First-principles data

We ran r²SCAN+rVV10 on Y2Bi4O8Te in P4/mmm and found that its D_calc is 7.37 g/cm3, its decomposition energy ΔEd (compound minus competing phases) is 1 meV/atom and its cohesive energy (E_coh) is 5.05 eV per atom.
We ran r2SCAN on Ba5Ta2O10 in Ama2 and found that its D_calc is 6.86 g/cm3 and its cohesive energy (E_coh) is 6.38 eV per atom.
We ran r2SCAN on Ca3MgBi2I2 in Cc and found that its D_calc is 4.80 g/cm3, its decomposition energy ΔEd (compound minus competing phases) is 67 meV/atom and its cohesive energy (E_coh) is 3.08 eV per atom.
When LaNiF6 in P-1 is calculated with r²SCAN+U, the D_calc is 5.55 g/cm3 and the decomposition energy ΔEd (compound minus competing phases) is 31 meV/atom.
When MnCoPtSn in P4/nmm is calculated with r2SCAN, the D_calc is 11.83 g/cm3, the decomposition energy ΔEd (compound minus competing phases) is 58 meV/atom, the cohesive energy (E_coh) is 4.58 eV per atom and the N(EF) is 0.27 per eV per atom.
We ran r2SCAN on germanium arsenide in C2/m and found that its D_calc is 4.54 g/cm3, its decomposition energy ΔEd (compound minus competing phases) is 12 meV/atom and its cohesive energy (E_coh) is 3.42 eV per atom. Experiment gives GeAs (tetragonal high-pressure phase (distorted NaCl), quenched, I4mm) a density of 6.1 g/cm³ (X-ray density).
We ran r2SCAN on NbRuB2 in Pnma and found that its D_calc is 8.32 g/cm3, its decomposition energy ΔEd (compound minus competing phases) is 69 meV/atom, its cohesive energy (E_coh) is 6.83 eV per atom and its N(EF) is 0.39 per eV per atom.
When SrLa2GeTe2 in P-3m1 is calculated with r²SCAN+rVV10, the D_calc is 5.65 g/cm3, the decomposition energy ΔEd (compound minus competing phases) is 15 meV/atom and the cohesive energy (E_coh) is 4.91 eV per atom.
We ran r2SCAN on InTaO3 in Pm-3m and found that its D_calc is 8.68 g/cm3, its decomposition energy ΔEd (compound minus competing phases) is 210 meV/atom, its cohesive energy (E_coh) is 6.06 eV per atom and its N(EF) is 0.09 per eV per atom.
When TiCoGa4Ge in P4/mmm is calculated with r2SCAN, the D_calc is 7.16 g/cm3, the decomposition energy ΔEd (compound minus competing phases) is 93 meV/atom, the cohesive energy (E_coh) is 3.74 eV per atom and the N(EF) is 0.43 per eV per atom.
When BaRuRhGe2 in I-4m2 is calculated with revTPSS, the D_calc is 7.94 g/cm3 and the N(EF) is 0.36 per eV per atom.
When Ca3LaH9 in Cm is calculated with r2SCAN, the D_calc is 2.68 g/cm3, the decomposition energy ΔEd (compound minus competing phases) is 35 meV/atom and the cohesive energy (E_coh) is 3.05 eV per atom.